Calculated properties

Formula & System & Method & Remark & Energy relative to O on the surface [eV] \\
\hline
subsurface oxygen occupying an interstitial position in Si-terminated IrSi(011) & axes b < a < c, weakest-bound atom of a 10.2 O atoms/nm² adlayer (8 per cell), rest left on the surface, most stable site 2.15–4.3 Å below the surface & RPBE on rescaled rev-vdW-DF2 geometries & the same calculation in rev-vdW-DF2 missed its lab check on pure metals; the layer reconstructs the surface, and other reconstructions may be lower & 3.11 \\
subsurface oxygen occupying an interstitial position in Ru(10-11) & O adlayer at 10.6 at./nm² (7 at./cell), most weakly held atom buried at its energetically preferred site no more than 2.15 Å down, rest of the layer still on the surface & RPBE on rescaled rev-vdW-DF2 geometries & the same calculation in rev-vdW-DF2 missed its lab check on pure metals; a host atom moved far off its site & 2.21 \\
O occupying an interstitial site under the N-terminated (10-11) surface of epsilon-TaN & least strongly bound atom of the O adlayer (9.5 nm⁻², 8 per cell), lowest-energy site at a depth of 2.15 to 4.3 Å, other adatoms remaining on the surface & RPBE on rescaled rev-vdW-DF2 geometries & the same calculation in rev-vdW-DF2 missed its lab check on pure metals; the layer reconstructs the surface, and other reconstructions may be lower; a whole plane shifted sideways, so it may depend on the slab's size; metastable, as a structure with a displaced host atom lies lower; reference state: metastable, as a structure with a displaced host atom lies lower & 1.94 \\
subsurface oxygen occupying an interstitial position in Pt(111) & least strongly bound atom of the O adlayer (4.2 nm⁻², 2 per cell), lowest-energy site at a depth of 2.15 to 4.3 Å, other adatoms remaining on the surface & RPBE on rescaled rev-vdW-DF2 geometries & the same calculation in rev-vdW-DF2 missed its lab check on pure metals & 2.33 \\